{"compound": "(100) IrBiS surface", "space_group": "Pca2_1, no. 29", "system": "d_slab = 12.3 Å", "method": "r2SCAN+rVV10+SOC", "CBM depth below vacuum [eV]": 4.50}
{"compound": "Hf2ZrSe2Te4", "space_group": "P3m1, no. 156", "method": "rVV10", "DOS near EF (about ±0.4 eV) [states/eV per atom]": 0.253}
{"compound": "Sr2GdRuO6", "space_group": "P21/c", "method": "PBEsol+DMFT", "remark": "not the ground state", "maximum dynamically screened moment of a d shell in the paramagnetic state [μ_B]": 2.415, "largest instantaneous d-shell magnetic moment [μ_B]": 2.719}
{"compound": "WMoGe4", "space_group": "Cmmm", "system": "(010) surface, 16.4 Å film", "method": "DFT (r2SCAN)", "surface energy per unit area [J/m2]": 1.61}
{"compound": "AgCuHgGeTe4", "space_group": "I-4", "system": "Na substituting for Hg, 1 in 5", "method": "DFT (r2SCAN)", "a-axis lattice constant [Å]": 6.363, "length of lattice vector c [Å]": 12.05, "average distance from the dopant site to its 4 nearest neighbors [Å]": 2.997, "lattice volume change on a per-atom basis [%]": 0.195}
{"compound": "HgInTeI", "space_group": "P3m1", "method": "SCAN+rVV10", "mean atomic volume [Å3/atom]": 36.4}
{"compound": "(010) Sc2Te3 surface", "space_group": "C2/c, no. 15", "system": "d_slab = 18.3 Å", "method": "DFT (PBEsol)", "surface energy per unit area [J/m2]": 0.40}
{"compound": "CeCoGe3", "system": "(100) film, thickness t ≈ 11 Å", "method": "hybrid DFT (HSE06)", "calculated Eg [eV]": 0.00}
{"compound": "TiTaMo4", "space_group": "Cmmm, no. 65", "method": "hybrid DFT (HSE06)", "DOS near EF (about ±0.2 eV) [states/eV per atom]": 0.474}
{"compound": "Pd5S2", "space_group": "P-1, no. 2", "system": "neutral S monovacancy, 28 atoms/cell", "method": "hybrid DFT (HSE06)", "DOS near EF (about ±0.4 eV) [states/eV per atom]": 0.385}
{"compound": "RhSbO4", "space_group": "P21/c", "system": "Ti substituting for Sb, 25% Ti", "method": "PBEsol+U", "remark": "doubtful", "total magnetic moment per cell [μ_B]": 0.170, "maximum atom-resolved spin moment [μ_B]": 0.062}
{"compound": "V2CoNi2Si4", "space_group": "P3m1, no. 156", "system": "neutral Si monovacancy (next to 1 Co, 3 Ni and 6 Si), 36 atoms/cell", "method": "DFT (PBEsol)", "mean outward NN displacement Δr around the defect [Å]": -0.003, "maximum atomic displacement in the host lattice [Å]": 0.168}
{"compound": "TaNbMo2P4", "space_group": "P3m1", "system": "neutral P vacancy (site 7 of 8), 48-atom cell, from the pure elements", "method": "DFT (r2SCAN)", "remark": "doubtful: it includes the strain energy of another functional's geometry", "defect formation energy [eV]": 3.84}
{"compound": "Sr3PbO4", "space_group": "Pm-3m, no. 221", "method": "WC", "polycrystalline shear wave velocity [km s⁻¹]": 2.991, "ΘD (elastic) [K]": 384.2}
{"compound": "Sn2PN3", "space_group": "P21", "method": "DFT (r2SCAN)", "theoretical density [g/cc]": 6.379, "mean NN distance [Å]": 1.787, "a-axis lattice constant [Å]": 5.372, "b lattice parameter [Å]": 5.423, "length of lattice vector c [Å]": 5.548, "β (conventional cell) [degrees]": 91.24}
{"compound": "K4Sr3CdBi4", "space_group": "I-42m, no. 121", "method": "GW (G₀W₀@r2SCAN)", "calculated Eg [eV]": 1.10}